Simulation summary

Formula, Symmetry, Case, Theory, Remark, Result
hexagonal ZrNiGa, P-62m, -, r²SCAN, -, density of states within about 0.4 eV of the Fermi energy 0.432 states/eV per atom
η-Ti3N2, R-3m, "(11-20) surface, 7.5 Å film", HSE, -, work function Φ 3.08 eV
monoclinic Ba₄Sr₂N₃H₃, C2/m, -, r²SCAN, -, ΔE_f -0.69 eV per atom
MgCd4Se2Te3, R3m, -, HSE, -, "theoretical direct gap E_g,dir 1.191 eV"
LiYCu2P2, -, "(10-10) film, about 14 Å thick, with Au for the outermost Cu", rMS-RPBEl, -, density of states within about 0.2 eV of the Fermi energy 0.144 states/eV per atom
HgPb2Br4, C2/m, "(001) surface, 21.7 Å film", HSE12s, -, "theoretical direct gap E_g,dir 2.477 eV"
tetragonal Pb₂HfRuO₆ (100), I4/m, 5.6 Å thick layer, HSEsol, "doubtful: the run may have ended in a false, metastable or unconverged electronic or spin state", net spin moment 0.00 μB/atom
tetragonal SrAg₂Al₂, I4/mmm, -, MACE-MPA-0 (machine-learned potential), -, second-order elastic constant C44 26.91 GPa; Poisson's ratio ν_H in the Hill approximation 0.335; longitudinal acoustic velocity (polycrystalline average) 3.860 km/s; transverse elastic wave velocity in the polycrystal 1.924 km/s; Debye temperature from elastic constants 227.8 K
monoclinic GeSi₂, P2₁/m, -, SevenNet-0 (machine-learned potential), -, volume per atom 21.4 Å³/atom
tetragonal Fe₂PtNiN, P4/mmm, "Ru dopant on a Fe site (RuFe), substituted fraction x = 1/12", r²SCAN, -, substitution energy E_sub 1.21 eV
LaCu2F6, C2/m, "(110) surface, 14.7 Å film", r²SCAN, -, net spin moment 0.11 μB/atom
tetragonal ordered Ba₁.₅Ca₀.₅SrFeO₆, P-4, -, MS-PBEl, -, highest spin moment of any atom 2.329 Bohr magnetons
LN-type ZnTiO₃, -, "As dopant on an O site (AsO), substituted fraction x = 1/24", SCAN+rVV10, -, net μ_spin per cell 1 Bohr magnetons; highest spin moment of any atom 0.343 Bohr magnetons
trigonal Zr₃NiAuCuAl₃, P3, "neutral B at an interstitial site (Bᵢ), 27-atom supercell, referenced to the pure elements", MS-B86bl, doubtful: it includes the strain energy of another functional's geometry, formation enthalpy 0.71 eV
rhombohedral AgCuNiSn (10-10), R-3m, 5.0 Å thick layer, HISS, -, work function Φ 4.47 eV
In4GaBAs6, P1, "neutral Ga-on-In antisite (site 4 of 4), 36-atom cell, from the pure elements", r²SCAN, -, formation enthalpy -0.27 eV